Computed values

Crystal  System  Method  Remark  Result
H-covered Si(001)-2×1  reaction GeH3SiH3(g) + H* → SiH3* + GeH4(g) (exchange with a surface group; the molecule's Si atom gives one of its own H atoms to the leaving group, and takes the surface's) at a surface Si atom, 2.36 nm² cell  HSE06-D3(BJ)//r2SCAN+rVV10  its k-points omit Γ, so the gap may be too wide  calculated gap between the highest occupied and lowest unoccupied levels of the unreacted thin slab (surface states included) 2.41 eV; slab HOMO energy vs. vacuum before reaction -5.63 eV; lowest unoccupied energy level of the starting slab with respect to vacuum -3.22 eV; calculated energy gap of the thin slab including surface states at the reaction's saddle point 2.38 eV; calculated thin-slab band gap including surface states after the reaction and removal of any gaseous product 2.41 eV; position of the slab's highest filled level on the vacuum scale following the reaction and release of any volatile product -5.63 eV
Ge(110) with a single hydrogen atom chemisorbed on each first-layer germanium atom  etch step (*Ge)(*GeH)2GeF + HF(g) → (*GeH)2GeF2 + *GeH (HF breaking the Ge-Ge back bond), 1.36 nm² cell  HSE06-D3(BJ)//r2SCAN+rVV10  its k-points omit Γ, so the gap may be too wide  calculated gap between the highest occupied and lowest unoccupied levels of the thin slab before reaction, including surface states 2.47 eV; slab HOMO energy vs. vacuum before the reaction step -5.36 eV; pre-reaction lowest unoccupied energy level of the slab with respect to vacuum -2.88 eV; calculated E_gap (thin slab, incl. surface states, TS) 2.18 eV; calculated band gap of the thin slab with adsorbed products, including surface states 2.49 eV
β-Si3N4(0001) with 6.0 NH2 and 6.0 NH per nm²  reaction N-Zr(C5H5)(NMe2)2* + NH3 + NH3 → N-Zr(C5H5)(NH2)(NMe2)* + HNMe2 + NH3 (co-reactant's ligand exchange; following N-H* + ZrCp(NMe2)3 → N-Zr(C5H5)(NMe2)2* + HNMe2; the grafted Zr is bonded to one NH of the surface), 1.50 nm² cell  HSE06-D3(BJ)//r2SCAN+rVV10  -  calculated gap between the highest occupied and lowest unoccupied levels of the unreacted thin slab (surface states included) 4.11 eV; slab HOMO energy vs. vacuum before reaction -4.94 eV; lowest unoccupied energy level of the starting slab with respect to vacuum -0.82 eV; calculated energy gap of the thin slab including surface states at the reaction's saddle point 3.84 eV; calculated thin-slab band gap including surface states after the reaction and removal of any gaseous product 4.19 eV; position of the slab's highest filled level on the vacuum scale following the reaction and release of any volatile product -5.02 eV
AlN(0001) with F:Al(top) = 3:4  etch step *AlF + HF(g) → *AlF-F + H (on 1 N) (HF splitting its H-F bond), at a site with one Al that starts bonded to F at 1.67, N at 1.91, N at 1.93 and N at 1.93 Å, 1.00 nm² cell  r2SCAN+rVV10  one edge is a state of the slab's back; the polar slab has an unscreened field; the saddle covers only a later part of the step  calculated E_gap (thin slab, incl. surface states, TS) 3.42 eV
H-saturated Si(001)-(2×1) surface  reaction Ga(CH3)3(g) + H* → Ga(CH3)2* + CH4(g) (exchange with a surface group; the two bonds swap partners) at a surface Ge atom next to Ge, 2.36 nm² cell  HSE06-D3(BJ)//r2SCAN+rVV10  its k-points omit Γ, so the gap may be too wide  calculated gap between the highest occupied and lowest unoccupied levels of the unreacted thin slab (surface states included) 2.42 eV; slab HOMO energy vs. vacuum before reaction -5.61 eV; lowest unoccupied energy level of the starting slab with respect to vacuum -3.19 eV; calculated energy gap of the thin slab including surface states at the reaction's saddle point 2.41 eV; calculated thin-slab band gap including surface states after the reaction and removal of any gaseous product 2.41 eV; position of the slab's highest filled level on the vacuum scale following the reaction and release of any volatile product -5.44 eV
hydrogen-covered (0001̄) surface of 4H-SiC  reaction NH2(g) + H* → NH3(g) (abstraction by a radical) at a surface C atom, 0.98 nm² cell  HSE06-D3(BJ)//r2SCAN+rVV10  its k-points omit Γ, so the gap may be too wide  calculated gap between the highest occupied and lowest unoccupied levels of the unreacted thin slab (surface states included) 3.81 eV; slab HOMO energy vs. vacuum before reaction -4.56 eV; lowest unoccupied energy level of the starting slab with respect to vacuum -0.75 eV; calculated energy gap of the thin slab including surface states at the reaction's saddle point 1.64 eV; calculated thin-slab band gap including surface states after the reaction and removal of any gaseous product 1.94 eV; position of the slab's highest filled level on the vacuum scale following the reaction and release of any volatile product -4.64 eV
hydroxylated α-Al₂O₃(0001), with 15.3 bridging OH per nm²  reaction O-H* + (O)2Ta(NMe2)3* → (O)3Ta(NMe2)2* + HNMe2 (later ligand exchange; following O-H* + Ta(NMe2)5 → O-Ta(NMe2)4* + HNMe2 and then O-H* + O-Ta(NMe2)4* → (O)2Ta(NMe2)3* + HNMe2; the grafted Ta is bonded to two O and one OH of the surface), 1.37 nm² cell  HSE06-D3(BJ)//r2SCAN+rVV10  -  calculated gap between the highest occupied and lowest unoccupied levels of the unreacted thin slab (surface states included) 4.18 eV; slab HOMO energy vs. vacuum before reaction -5.14 eV; lowest unoccupied energy level of the starting slab with respect to vacuum -0.96 eV; calculated energy gap of the thin slab including surface states at the reaction's saddle point 4.41 eV; calculated thin-slab band gap including surface states after the reaction and removal of any gaseous product 4.15 eV; position of the slab's highest filled level on the vacuum scale following the reaction and release of any volatile product -5.17 eV